Computed values

orthorhombic Na$_{2}$CuF$_{5}$ [Imm2, #44] by DFT-r2SCAN -> energy of formation -2.33 eV per atom
rhombohedral Cs$_{3}$K$_{3}$MnBr$_{8}$ [R-3m, #166] by r2SCAN+U+rVV10 -> net moment 0.33 μB per atom
cubic Na$_{3}$Sb [Fm-3m, #225] by r2SCAN + SOC -> valence split off energy 0.54 eV, valence spin splitting 0.00 meV, valence spin splitting coefficient α 0.00 eV Å, conduction spin splitting 0.00 meV, conduction spin splitting coefficient α 0.00 eV Å
TiCu4Al [Cmmm] by DFT-r2SCAN -> energy of formation -0.22 eV per atom
trigonal AgSbTeO$_{6}$ [P-31c, #163], recoil-free γ-ray resonance absorption by antimony-121 by DFT-r2SCAN -> isomer shift against InSb (Sb) 7.57 mm/s, quadrupole coupling (Sb) -2.67 mm/s, field gradient Vzz (Sb) 6.10 ×10²¹ V/m², field gradient's asymmetry (Sb) 0.00
orthorhombic TaNb$_{6}$Ru$_{5}$ [Cmmm, #65] by DFT-r2SCAN -> resistivity times mean free path along worst axis 15.8 ×10⁻¹⁶ Ω m², spin polarisation of current 3 %
rhombohedral Sr$_{6}$Cr$_{9}$O$_{2}$S$_{22}$ [R-3, #148] by DFT-HSE06 -> calculated band gap 0.00 eV
orthorhombic AgCuIrO$_{4}$ [Imma, #74] by DFT-r2SCAN -> Curie Weiss temperature -115 K
monoclinic SrSi(PO$_{4}$)$_{2}$ [C2/m, #12] by r2SCAN shifted to the HSE06 gap -> refractive index at long wavelengths 1.63, electronic permittivity 2.65, refractive index at 589 nm 1.64, birefringence at long wavelengths 0.028, birefringence at 589 nm 0.029, Abbe number 90
tetragonal PbCeN [P4/nmm, #129] by DFT-HSE06 -> calculated band gap with spin-orbit coupling 0.00 eV
rhombohedral Y$_{4}$TeS$_{2}$ [R-3m, #166] by r2SCAN+rVV10 -> field gradient Vzz (Te) 9.76 ×10²¹ V/m², field gradient's asymmetry (Te) 0.00, field gradient Vzz (S) -0.68 ×10²¹ V/m², field gradient's asymmetry (S) 0.00, quadrupole coupling size (S) 1.14 MHz, highest NQR line (S) 0.569 MHz
monoclinic YbNb$_{2}$O$_{6}$ [C2/m, #12] by DFT-r2SCAN -> net moment 0.00 μB per atom
VCrAl [I4mm] by DFT-r2SCAN -> mean electron mass 0.68 electron masses
tetragonal IrIn$_{2}$Ga [I4$_{1}$/amd, #141] by DFT-r2SCAN -> mean electron mass 0.85 electron masses
tetragonal Co$_{2}$Zn$_{2}$Ge [P4/mbm, #127] by r2SCAN + SOC -> orbital moments (spins along c, Co) 0.050 μB, orbital moments (spins along a, Co) 0.057 μB
rhombohedral UCs2Br6Cl [R-3] by r2SCAN+U shifted to the HSE06 gap -> refractive index at long wavelengths 1.95, electronic permittivity 3.80, refractive index at 589 nm 1.09, birefringence at long wavelengths 0.066, birefringence at 589 nm 0.457, onset of direct absorption at 1 per μm 1.78 eV
monoclinic K$_{5}$BaZrAs$_{4}$ [Cc, #9] by r2SCAN+rVV10 -> states at the Fermi level per eV per atom of its element (Ba 5d) 0.23, states at the Fermi level per eV per atom of its element (Zr 4d) 0.059, states at the Fermi level per eV per atom of its element (As 4s) 0.002, states at the Fermi level per eV per atom of its element (As 4p) 1.67
orthorhombic Ba$_{3}$Al$_{11}$ [Immm, #71] by DFT-r2SCAN -> states at the Fermi level per eV per atom of its element (Ba 5d) 0.56, states at the Fermi level per eV per atom of its element (Al 3p) 0.30
Pd2PtZn8 [C2/m] by DFT-r2SCAN -> mean Bader charge (Pd) -0.62 e, mean Bader charge (Pt) -1.06 e, mean Bader charge (Zn) 0.29 e
orthorhombic CsCuAuS$_{2}$ [Cmme, #67] by r2SCAN+rVV10 -> states at Fermi level with spin-orbit coupling 0.36 per eV per atom
triclinic AgSb$_{2}$F$_{12}$ [P-1, #2] by r2SCAN+rVV10 shifted to the HSE06 gap -> onset of direct absorption at 1 per μm 3.07 eV, calculated onset above band gap 0.01 eV, onset of direct absorption at 10 per μm 4.87 eV, direct absorption at 589 nm 0.00 per μm, efficiency of an ideal solar cell 0.5 μm thick by direct absorption 1.4 %
cubic CaPd$_{3}$Ti$_{4}$O$_{12}$ [Im-3, #204] by DFT-r2SCAN -> gap slope with pressure 6.4 meV/GPa, calculated gap slope with log volume -1.48 eV, calculated least direct gap slope with log volume -1.48 eV, hydrostatic bulk modulus 232 GPa
In5P3Te3 [Pmm2] by r2SCAN+rVV10 -> states at Fermi level with spin-orbit coupling 0.003 per eV per atom
C13H19NO2 [Cc] by r2SCAN+rVV10 -> field gradient Vzz (N) -9.30 ×10²¹ V/m², field gradient's asymmetry (N) 0.05, quadrupole coupling size (N) 4.60 MHz, highest NQR line (N) 3.51 MHz